Computed values

* Sn2Ge2HfSi3O16 (space group Pmm2, no. 25): HSE06 (remark: doubtful: it includes the strain energy of another functional's geometry) energy of mixing from SnGeSi2O8 and SnGeHf2O8 in the Imm2 structure 44.88 meV/atom